- freestanding HfO$_{2}$ membrane with (112) faces and 8 cation layers, derived from the tetragonal P42/nmc polymorph, 4 adsorbed H$_{2}$O per face per 36 Å² surface unit cell, indices based on a 3.6 × 3.6 × 5.2 Å unit cell: one-shot HSE06 on r2SCAN+rVV10 orbitals and geometries (remark: not checked against measurements; it may have no barrier to the lower form; only metastable) energy measured from the monoclinic (P21/c) bulk and a reservoir of free H$_{2}$O at 0 K 39.7 meV per cation